Computed values

lone Ru adatom on the Zn-alloyed Cu(111) surface, with Zn in 25% of top-layer sites by GGA-PBEsol (remark: the same calculation in r2SCAN+rVV10 missed its lab check on metal adatoms; the added element's arrangement is assumed) -> adatom binding energy relative to the free atom (negative = bound) -4.234 eV